Calculations on Fe2 Ga1 In1 Rh4 (P4/mmm) with DFT (PBEsol) yield a volume per atom of 13.9 Å³ per atom.

With PET-MAD-S 1.6+D3(BJ) (machine-learned potential), we obtain for C1 O1 Se1 (R3m) a volume per atom of 24.1 Å³ per atom.